Simulation summary

Compound & Theory & Remark & Thermochemical threshold E$_{th}$(0 K) [eV] \\
\hline
dissociative electron capture by gaseous GeCl$_{3}$Br to give GeCl$_{2}$Br + Cl⁻ & ωB97M-V//ωB97X-D3(BJ) & not checked against measurements & 0.14 \\